Calculated properties

Within PBEsol on rescaled r2SCAN geometries, a freestanding [111]-oriented nanowire, 2.15 nm in diameter, of scandium trialuminide (Pm3̄m, No. 221) (151-atom Al₁₁₃Sc₃₈ repeat unit) (remark: this method missed its lab check on elements' work functions) is found to have an electron work function of 3.80 eV.

Within RPBE on rescaled r2SCAN geometries, a freestanding 0.44-nm-thick (101̄0)-oriented thin film of ditantalum nitride (P3̄m1, No. 164) (5 atomic planes thick, tantalum outermost on each side, initially 0.89 Å from the tantalum plane beneath) (remark: this method missed its lab check on elements' work functions) is found to have an electron work function of 4.36 eV.

Within RPBE on rescaled r2SCAN geometries, a freestanding 1.17-nm-thick (001)-oriented thin film of molybdenum disilicide (I4/mmm, No. 139) (slab of 9 atomic layers cleaved to leave Si 1.29 Å above the underlying Mo plane on each face, upper face carrying an ordered array of 9.7 N adatoms per nm²) (remark: this method missed its lab check on elements' work functions) is found to have an electron work function W, mean of the top and bottom sides of 4.49 eV.

A free-standing 0.67 nm thick (101) film of Os2Al3 (I4/mmm) (11 atomic layers, both faces Al-terminated and cut 0.59 Å above the next Al layer) was studied in RPBE on rescaled r2SCAN geometries (remark: this method missed its lab check on elements' work functions), where its electron work function equals 3.79 eV.